Computed values

Task: estimate the r2SCAN molecular dynamics result for one impact of a neutral 5 eV H atom on amorphous SiO2 with 1.4 free OH per nm² (incident along the normal, on a line that passes 0.34 Å from O 0.6 Å below the top and 1.46 Å from Si 1.2 Å below the top, slab at 0 K, depths below the host's highest atom, negative above it) (remark: one trajectory, not a mean; a learned potential made the glass).
Answer: kinetic energy (KE) of the substrate atoms at a simulation time of 12.4 fs 0.79 eV, kinetic energy (KE) of the substrate atoms at a simulation time of 14.7 fs 0.69 eV, kinetic energy (KE) of the substrate atoms at a simulation time of 17 fs 0.56 eV, kinetic energy (KE) of the substrate atoms at a simulation time of 19.3 fs 0.49 eV and kinetic energy (KE) of the substrate atoms at a simulation time of 60.6 fs 0.41 eV

Q: What does r2SCAN molecular dynamics give for one impact of a neutral 25 eV He atom on bare W(100) (incident along the normal, on a line that passes 1.18 Å from W at the top and 1.37 Å from W 1.5 Å below the top, slab at 0 K, depths below the host's highest atom, negative above it) (remark: one trajectory, not a mean)?
A: The kinetic energy (KE) of the substrate atoms at a simulation time of 0.4 fs is 0.00 eV, the kinetic energy (KE) of the substrate atoms at a simulation time of 2.2 fs is 0.00 eV, the kinetic energy (KE) of the substrate atoms at a simulation time of 4.1 fs is 0.00 eV, the kinetic energy (KE) of the substrate atoms at a simulation time of 6 fs is 0.00 eV, the kinetic energy (KE) of the substrate atoms at a simulation time of 8 fs is 0.01 eV and the kinetic energy (KE) of the substrate atoms at a simulation time of 10.1 fs is 0.10 eV.

Q: What does r2SCAN molecular dynamics give for one impact of a neutral 5 eV H atom on fluorinated monoclinic HfO2(-111), with 18.3 F per nm² (incident along the normal, aimed at a point 0.1 Å from the highest Hf atom, on a line that passes 0.54 Å from F 1.8 Å above the top and 0.10 Å from Hf at the top, slab at 0 K, depths below the host's highest atom, negative above it) (remark: the total energy wasn't well conserved; one trajectory, not a mean)?
A: The kinetic energy (KE) of the substrate atoms at a simulation time of 81.8 fs is 0.23 eV.

Q: What does r2SCAN molecular dynamics give for one impact of a neutral 14.3 eV Xe atom on adsorbate-free Pt(111) (incident at 45° from the normal, on a line that passes 0.88 Å from Pt at the top and 1.29 Å from Pt at the top, slab at 0 K, depths below the host's highest atom, negative above it) (remark: one trajectory, not a mean)?
A: The kinetic energy (KE) of the substrate atoms at a simulation time of 88.2 fs is 2.60 eV, the kinetic energy (KE) of the substrate atoms at a simulation time of 96.3 fs is 5.38 eV, the kinetic energy (KE) of the substrate atoms at a simulation time of 142.2 fs is 4.44 eV, the kinetic energy (KE) of the substrate atoms at a simulation time of 185.2 fs is 3.36 eV, the kinetic energy (KE) of the substrate atoms at a simulation time of 206.6 fs is 3.07 eV and the kinetic energy (KE) of the substrate atoms at a simulation time of 249.8 fs is 2.46 eV.

Q: What does r2SCAN molecular dynamics give for one impact of a neutral 15 eV Ar atom on Si(100)-(2×1) with F-saturated dimers (1 F on each dimer Si) (incident along the normal, aimed at a point 0.1 Å from the highest atom, which is F, on a line that passes 0.11 Å from F 1.5 Å above the top and 0.60 Å from Si at the top, slab at 0 K, depths below the host's highest atom, negative above it) (remark: the total energy wasn't well conserved; one trajectory, not a mean)?
A: The kinetic energy (KE) of the substrate atoms at a simulation time of 111.6 fs is 5.56 eV, the kinetic energy (KE) of the substrate atoms at a simulation time of 153.6 fs is 4.45 eV, the kinetic energy (KE) of the substrate atoms at a simulation time of 237.6 fs is 5.78 eV, the kinetic energy (KE) of the substrate atoms at a simulation time of 279.6 fs is 4.77 eV, the kinetic energy (KE) of the substrate atoms at a simulation time of 321.6 fs is 4.27 eV and the kinetic energy (KE) of the substrate atoms at a simulation time of 399.6 fs is 3.97 eV.

Task: estimate the r2SCAN molecular dynamics result for one impact of a neutral 15 eV Ar atom on bare Mo(110) (incident along the normal, on a line that passes 0.87 Å from Mo at the top and 0.84 Å from Mo 2.1 Å below the top, slab at 0 K, depths below the host's highest atom, negative above it) (remark: one trajectory, not a mean).
Answer: kinetic energy (KE) of the substrate atoms at a simulation time of 1.3 fs 0.00 eV, kinetic energy (KE) of the substrate atoms at a simulation time of 8.9 fs 0.00 eV, kinetic energy (KE) of the substrate atoms at a simulation time of 16.6 fs 0.00 eV, kinetic energy (KE) of the substrate atoms at a simulation time of 24.3 fs 0.01 eV, kinetic energy (KE) of the substrate atoms at a simulation time of 32.9 fs 0.37 eV and kinetic energy (KE) of the substrate atoms at a simulation time of 37 fs 1.87 eV

Task: estimate the r2SCAN molecular dynamics result for one impact of a neutral 56 eV Ar atom on graphite(0001) slab (incident along the normal, on a line that passes 0.70 Å from C at the top and 0.72 Å from C at the top, slab at 0 K, depths below the host's highest atom, negative above it) (remark: the total energy wasn't well conserved; one trajectory, not a mean).
Answer: kinetic energy (KE) of the substrate atoms at a simulation time of 0.8 fs 0.00 eV, kinetic energy (KE) of the substrate atoms at a simulation time of 4.7 fs 0.00 eV, kinetic energy (KE) of the substrate atoms at a simulation time of 8.7 fs 0.05 eV, kinetic energy (KE) of the substrate atoms at a simulation time of 13 fs 1.21 eV, kinetic energy (KE) of the substrate atoms at a simulation time of 17 fs 7.95 eV and kinetic energy (KE) of the substrate atoms at a simulation time of 18.2 fs 11.63 eV